Calculated properties

formula & system & method & remark & net number of Co atoms deposited per unit area per cycle at 300 °C [atoms/nm²] & net number of Si atoms deposited per unit area per cycle at 300 °C [atoms/nm²] \\
\hline
three-pulse thermal ALD process for CoSi2 with Co(CO)3(NO) first, SiCl4 second and H2 third on Si-terminated CoSi2(111) & doses: 10 Pa for 2 s then 100 Pa for 10 s then 100 Pa for 10 s, with 5 s purges & a mean-field microkinetic model on optB88-vdW//rev-vdW-DF2 (worse than guessing on published processes) & this model missed its lab check; the model has no sink for the precursor's carbon, so any that stays limits growth; saturation is unsure, as dense layers rebuild the surface; no growth of CoSi2, with solid SiO2 favoured; that may be false, as this functional puts deposition too far uphill; not yet steady & 0.031 & 0.0063 \\